Compound & Space group & System & Theory & Remark & Result \\
\hline
van der Waals heterostructure of monolayer PtSe2 on polar monolayer Ga2S3 (α-In2Se3 structure) & - & 1×1/1×1 interface, polar sheet strained to commensurability, its P toward PtSe2, contact on its CN = 4 side & r2SCAN+rVV10 & not checked against measurements & interlayer binding energy 16.64 meV/Å²; interlayer spacing between the facing atomic planes 3.090 Å; electrostatic potential step (vacuum above minus below) 1.342 V; electron transfer from the polar layer to PtSe2 4.34 ×10¹² cm⁻² \\
Al(C2H5)2F adsorbed on the Al/Ir-terminated IrAl(110) surface & - & - & rev-vdW-DF2 & - & zero-point energy change on adsorption 0.04 eV; net Bader charge on the adsorbate 0.25 e; work function change on adsorption (one adsorbate per 1.02 nm²) -0.47 eV; highest harmonic wavenumber of the adsorbate 2987 cm-1 \\
alpha-Al2O3 & R-3c & Cu on Al's site, charge +1, spin 1/2, about C1 symmetry, nucleus: O with 3 Al at 1.88 to 1.98 Å and 1 Cu at 1.99 Å, 1.99 Å from the atom with the most spin & r2SCAN on HSE06 geometries & in a test radical the isotropic part was over 25% off the all-electron value & isotropic ¹⁷O hyperfine coupling a -47.3 MHz; axial ¹⁷O hyperfine coupling b (A∥ = a + 2b) -29.1 MHz \\
gaseous GaCl3(C2H4) & - & name: trichloro(ethylene)gallium & ωB97X-D3(BJ) & - & zero-point energy 1.580 eV \\
amorphous InGaZnO_x (In/Ga/Zn molar ratio 4/2/3) & - & O atom (bonded to 2 In and 2 Zn; 3.37 Å from the defect) at interstitial H (charge -1; as a hydroxyl; nearest metals Zn at 2.3 Å, Zn at 2.5 Å, Zn at 2.7 Å, In at 2.7 Å and In at 2.8 Å) & HSE06 on r2SCAN geometries & such values missed their lab check; a learned potential made the glass; it may ionize in a larger cell; metals trap two of the electrons, and in HSE06 such forms are almost never as stable as charge +1 & quadrupole coupling C_Q of ¹⁷O 2.96 MHz \\
C6H6 on the (111) surface of nickel & - & - & r2SCAN+rVV10//rev-vdW-DF2 & the same calculation in rev-vdW-DF2 missed its lab check on binding energies & harmonic free energy of adsorption at 10 Pa (200 °C) -0.66 eV; harmonic free energy of adsorption at 10 Pa (300 °C) -0.40 eV; harmonic free energy of adsorption at 10 Pa (400 °C) -0.15 eV \\
pristine Pt(111) & - & one impact of a neutral 6.8 eV Xe atom, θ_i = 45° from the normal, impact parameters b_1 = 1.69 Å and b_2 = 0.41 Å (both top-layer Pt), T_s = 0 K, at F_max on the projectile & RPBE on r2SCAN geometries & not checked against measurements; one trajectory, not a mean & potential energy (relative to the slab at rest and the projectile far away) 2.85 eV \\
the reaction Ti(N(CH3)2)2(NH2)Cl* → Ti(N(CH3)2)2(NH)Cl* + H* on N/Ti-terminated TiN(100) & - & - & harmonic transition-state theory on rev-vdW-DF2 & this method missed its lab check on barriers & log10 of the forward rate constant in s⁻¹ (200 °C) 2.1; log10 of the forward rate constant in s⁻¹ (300 °C) 4.0; log10 of the forward rate constant in s⁻¹ (400 °C) 5.3; log10 of the backward rate constant in s⁻¹ (300 °C, per site at unit coverages) 6.5 \\
gas-phase DEA reaction CF3CH=CHCF3 + e⁻ → CF3CHCHCF2 + F⁻ & - & parent molecule: (E)-1,1,1,4,4,4-hexafluoro-2-butene & r2SCAN-D4//ωB97X-D3(BJ) & not checked against measurements & thermochemical threshold energy at 0 K 1.25 eV \\
Mn at the Σ5 (210)[001] symmetric tilt grain boundary in bcc Mo & - & substituting for Mo, 1.13 solute atoms per nm² & r2SCAN & - & shortest Mn-Mo distance 2.48 Å; Bader charge of the Mn solute -0.07 e; expansion normal to the boundary, relative to the clean one -0.04 Å \\
perovskite phase of LaAlO3 & - & (001) film at +3% biaxial strain, space group Imma, pseudocubic axes a ≤ b, single domain at 0 K and fixed strain & r2SCAN+rVV10 with PBEsol's Born charges and ε∞ & not checked against measurements & permittivity between fields of ±1 MV/cm (normal to the film) 23.5; polarization induced by 1 MV/cm (normal to the film) 2.00 μC/cm²; energy density stored at 1 MV/cm (normal to the film) 1.00 J/cm³ \\
the reaction cyclo[CCCH2CHCHCHCH2CH]* + O* → cyclo[CCCH2CHCHCCH2CH]* + OH* on Rh(111) & - & - & optB88-vdW//rev-vdW-DF2 & not checked against measurements & reaction energy (each species adsorbed separately) 0.33 eV \\
cubic HfN (hafnium mononitride) & Fm-3m, #225 & vacancy-assisted Al migration, occupying the N lattice site, associated with a missing N atom & PBEsol on r2SCAN geometries & not checked against measurements & solute-vacancy binding energy (positive if they attract) 0.30 eV \\
organosilicate glass (SiCOH) with one methyl group to three Si (modelled as Si30C10O55H30) & - & reaction Si-O + H2O → Si-OH + H-O of one molecule with one Si-O bond, at one 1.64 Å bond picked for a low transition state, with the attacked Si bonded to 3 O and 1 C, and the leaving O to 2 Si at an angle of 124° to the bond, with the molecule beside it, before it reacts & r2SCAN+rVV10 & the glass is a bond-switching model & Bader charge of the attacked Si 3.14 e; Bader charge of the leaving O -1.63 e; Bader charge of the molecule's O -1.27 e; Bader charge of the transferred H 0.63 e \\
NH4⁺-assisted Si–O cleavage by aqueous HF2⁻ in the SiF3-OSi(OH)3 model of SiO2 & - & 3 more waters included explicitly, 1 mol dm⁻³ etchant with its components already associated, proceeds associatively & r2SCAN-D4/SMD//B3LYP-D4 & this method missed its lab check & Gibbs energy barrier at 25 °C (largest rise from the reactants or any minimum reached first) 20.9 kJ/mol; log10 of the Eyring rate per bond in s⁻¹ (25 °C, 1 mol/L of preassociated etchant) 9.1 \\
Si0.5Ge0.5(100) 2×1 with a single H bonded to each dimer atom & - & etch step (*Ge)(*GeH)(*Si)SiH + H2O(g) → (*Ge)(*GeH)(*Si)Si(OH) + H2(g) (H2O replacing H), initial bond lengths at one Si site: Si–H 1.49 Å, Si–Si 2.36 Å, Si–Ge 2.40 and 2.45 Å, cell area 1.22 nm² & r2SCAN+rVV10 & one random arrangement of the alloy & zero-point correction to the activation barrier (from the adsorbed state) -0.11 eV; zero-point correction to the transition-state energy (relative to the separated reactants) -0.05 eV; zero-point correction to the adsorption energy before reaction 0.06 eV; zero-point correction to the reaction energy (from the separated reactants to the separated products) -0.14 eV \\
antipolar Pbca polymorph of HfO2 containing 6.25% scandium in its cation sublattice and 3.12% fluorine in its anion sublattice & - & cell and ions relaxed to zero stress, single Hf30Sc2O62F2 SQS cell & LDA & not checked against measurements & energy relative to the polar Pca21 phase -17.2 meV per formula unit \\
monoclinic ZrO2 (P21/c) & - & coherent with the (001) plane of the polar phase at -1% biaxial strain, in its own most stable orientation & LDA & not checked against measurements & shortest edge of the pseudocubic cell 4.966 Å; middle edge of the pseudocubic cell 5.161 Å; longest edge of the pseudocubic cell 5.276 Å \\
Ta & Im-3m & in tension along [221], other stresses relaxed & r2SCAN & - & transverse strain (along [1-10], at 15% tensile strain) -3.2 %; transverse strain (along [1-10], at 17.5% tensile strain) -3.5 %; transverse strain (along [1-10], at 20% tensile strain) -3.6 % \\
gaseous Si2H4⁻ & - & doublet, anion of: disilene & ωB97X-D3(BJ) & - & Si-H bond length 1.518 Å; Si-Si distance 2.308 Å \\
bare Cu(111) & - & (cyclopentadienyl)tris(dimethylamido)hafnium adsorbed on a full inhibitor layer of methanethiol (bound by MeSH → CH3S* + ½ H2; 6.1 per nm²), 1.48 nm² cell & r2SCAN+rVV10 & not checked against measurements & molecular adsorption energy (negative if bound) -0.75 eV \\
amorphous SiO2 with 4.1 OH per nm² & - & MoO2Cl2 adsorbed on a full inhibitor layer of trimethoxy(phenyl)silane (bound by SiPh(OMe)3 + H* → SiC8H11O2* + CH4O; 2.1 per nm²), less one molecule per cell,, 1.45 nm² cell & rev-vdW-DF2//r2SCAN+rVV10 & not checked against measurements; one patch of a glass that a learned potential made; the reference layer relaxed to a lower form; the slab has a lower form & molecular adsorption energy (negative if bound) -0.80 eV \\
amorphous Si3N4, surface groups: 4.3 NH2/nm² + 4.3 NH/nm² & - & N,N-dimethylaniline adsorbed, surface cell area 1.16 nm² & HSE06-D3(BJ)//r2SCAN+rVV10 & not checked against measurements; one patch of a glass that a learned potential made; the reference surface relaxed to a lower form; the slab has a lower form & molecular adsorption energy (negative if bound) -0.90 eV \\
pristine (-111) facet of m-HfO2 & - & one impact of a neutral 5 eV F atom, incidence: normal, impact parameters: 0.80 Å (O, 1.2 Å deep) and 1.59 Å (Hf, 1.2 Å deep), slab temperature: 0 K, depth origin: topmost host atom, positive downward & r2SCAN molecular dynamics & one trajectory, not a mean & depth of the projectile (at 59.1 fs) 0.14 Å; depth of the projectile (at 87.6 fs) 0.03 Å; depth of the projectile (at 114.6 fs) 0.39 Å; depth of the projectile (at 144.6 fs) 0.11 Å; depth of the projectile (at 210.6 fs) -0.55 Å; depth of the projectile (at 252.3 fs) -0.68 Å \\
the aqueous cleavage of the P-O bond of PO(OH)2-OPO(OH)2 (a cluster model of phosphosilicate glass) by HF with H3O⁺ & - & 3 further explicit waters, etchant at 1 mol/L, its parts already together, associative path & ωB97M-V/SMD//B3LYP-D4 & this method missed its lab check; in ωB97M-V/SMD it lies below a neighboring minimum, so is no barrier from that side & Gibbs energy of the second transition state relative to the separated reactants (H transfer, 25 °C) 36.9 kJ/mol \\
amorphous TiN with one added Si atom & - & optimized from starting points in the largest free-volume pockets, avg. over sites & r2SCAN & a learned potential made the glass & Bader charge of Si (at rest) 1.40 e; Bader volume of Si (at rest) 10.7 Å³; magnetic moment of Si (at rest) 0.0 μB; distance from Si to its nearest atom (at rest) 1.78 Å \\
polar orthorhombic (Pca2_1) ZrO2, Gd on 3.12% of cation sites, Ga on 3.12% of cation sites, compensating O vacancies on 1.56% of O sites & - & σ = 0, Zr30GdGaO63 SQS (one configuration), monodomain, direction 1 = longest axis, direction 3 = +P defined from the fluorite structure & r2SCAN & not checked against measurements & elastic constant C11 319 GPa; elastic constant C22 382 GPa; elastic constant C33 380 GPa; elastic constant C23 129 GPa; elastic constant C13 100 GPa; elastic constant C12 132 GPa \\
a-HfO2 on monolayer MoS2 & - & O atom (bonded to 4 Hf at 2.06 to 2.30 Å; 5.9 Å into the amorphous HfO2 from the interface) in a stack & HSE06 ΔSCF on HSE06+D3(BJ) geometries & atoms' shifts narrowly missed their lab check; one small model of the interface & core-level O 1s binding-energy shift (relative to the mean line inside the amorphous HfO2) 0.31 eV \\
layered hexagonal phase of Zn0.67Mg0.33O with yttrium on 4.17% of the cation sites and a compensating cation-vacancy concentration of 2.08% of those sites, constrained to stay flat & - & cell and ions relaxed to zero stress, single Zn29Mg16Y2O48 SQS cell & r2SCAN+rVV10 & - & effective coordination number of Zn 4.6; mean bond length of Zn 2.036 Å; effective coordination number of Mg 4.7; mean bond length of Mg 2.029 Å; effective coordination number of Y 4.8; mean bond length of Y 2.178 Å \\
ZnInGaO4 & R3m & Cr on Zn's site, in the growth that favours it most, with chemical potentials relative to the elements of -1.77 eV for Cr and -0.21 eV for Zn & r2SCAN with HSE06 band edges & an unsure finite-size correction; not checked against measurements & formation energy with Fermi level at valence band top (charge +4) -4.99 eV; formation energy with Fermi level at valence band top (charge +3) -4.63 eV \\
gas-phase dissociative electron attachment e⁻ + Si(O)HMe → Si(O)Me + H⁻ & - & - & CCSD(T)//ωB97X-D3(BJ) & not checked against measurements & thermochemical threshold energy at 0 K 2.87 eV \\
Si (silicon) & - & In–C complex (In_Si–C_i), charge -1, atom: Si with 1 C at 1.78 Å, 3 Si at 2.32 to 2.46 Å and 1 In at 2.71 Å, 1.8 Å from the defect & HSE06 ΔSCF on r2SCAN geometries & such values missed their lab check; one k-point can split like atoms by about 0.3 eV; the frozen core may make Si's shifts 10 to 20% too large & core-level Si 2p binding-energy shift (relative to the perfect crystal) -0.24 eV \\